Simulation summary

DFT (r2SCAN) gives a single ruthenium impurity atom in AlB2-type titanium diboride (space group P6/mmm) a heat of solution of ruthenium on the titanium sublattice of 0.67 eV, an enthalpy of solution of Ru substituting for Ti at the solubility limit of 1.61 eV, a Ru_Ti defect relaxation volume ΔV_rel of -0.2 Å³ and a Ru–vacancy binding energy for Ru on the Ti site of 0.94 eV.